When the reaction Rh(CH3)F5* → RhF5* + CH3* on Rh(111) is calculated with RPBE//rev-vdW-DF2 (remark: a much lower path may exist), the forward barrier E_a,fwd, referenced to the adsorbed reactant is 1.73 eV.

When an isolated system of one neutral krypton atom and one neutral thallium atom (lowest-energy state found, with respect to the isolated atoms) is calculated with scalar-relativistic ωB97M-V (remark: not checked against measurements), the interaction energy ΔE_int at 0.35 Å is 9957.1 eV, the interaction energy ΔE_int at 0.4 Å is 6880.6 eV, the interaction energy ΔE_int at 0.45 Å is 4850.0 eV, the interaction energy ΔE_int at 0.5 Å is 3454.3 eV, the interaction energy ΔE_int at 0.6 Å is 1869.2 eV and the interaction energy ΔE_int at 0.7 Å is 1095.9 eV.

We ran transition-state theory on r2SCAN+rVV10 on MoO2Cl2 adsorbed on a full inhibitor layer of ethanol (bound by EtOH → C2H5O* + ½ H2; 6.7 per nm²), less one molecule per cell, on clean TiN(100) surface (surface cell area 1.78 nm², p = 10 Pa) (remark: not checked against measurements; with estimated vibrations) and found that its log10 θ_eq of the intact molecule at 400 °C, neglecting reactions is 0.0.

When oxygen interstitial (O_i) in amorphous InGaZnO4 (peroxo site, q = 0 geometry: d(O–Zn) = 1.95 and 2.06 Å, d(O′–Ga) = 1.90 Å, d(O′–In) = 2.32 Å) is calculated with HSE06 (remark: a learned potential made the glass; not checked against measurements, and a related check on crystals missed; the RPA puts such levels lower in energy; one site in one model), the (0/2-) CTL below the CBM is 0.73 eV.